rev-vdW-DF2 predicts that a neutral Al-on-Mg antisite (next to 1 Al, 3 Mg and 12 Zn) in Mg3Zn8Al (space group Cm) (36-atom cell) has a density of states N(E) averaged over approximately E$_{F}$ ± 0.4 eV of 0.300 states/eV per atom.